In2AlGaNAs3 (space group Aem2)
functional: HSE06 hybrid DFT
calculated band gap: 0.0 eV

TiIr2RhAl4 (space group R-3m)
functional: HISS
remark: not the ground state
calculated band gap: 0.0 eV

SrMoNiP2 (space group I-4m2)
functional: HSE06 hybrid DFT
calculated band gap: 0.0 eV

InGa4As5 (space group Cm)
functional: HSE06 hybrid DFT
calculated band gap: 1.0 eV
observed: Ga0.8In0.2As (alloy, F-43m): band gap 1.13 eV (film, 300 K, direct, epitaxial single crystal on (100) GaAs, n = 1e17 to 1e18 cm-3, electroreflectance)